r²SCAN predicts that the substitutional-interstitial Cu-N pair (Cu on the Ir site) in iridium (Fm-3m) (108-site supercell, pair separation 4.25 Å, 1 common host neighbor, N coordinated by 4 Ir) has a relaxation volume change ΔV_rel on pairing of -0.3 Å^3, a largest displacement among the host lattice atoms of 0.31 angstrom, a Cu Bader charge of 0.39 e, a shortest Cu-Ir interatomic distance of 2.54 angstrom, an offset Δr(Cu) from the lattice site of 0.10 angstrom and a N Bader charge of -0.84 e. r²SCAN gives interstitial C paired with interstitial O in tungsten (Im-3m) (108-site supercell, pair separation 3.63 Å, 1 common host neighbor, C coordinated by 6 W and O by 4 W) a relaxation volume change ΔV_rel on pairing of -0.2 Å^3, a largest displacement among the host lattice atoms of 0.37 angstrom, a C Bader charge of -1.66 e, a shortest C-W interatomic distance of 1.95 angstrom, an O Bader charge of -1.27 e and a shortest O-W interatomic distance of 1.96 angstrom.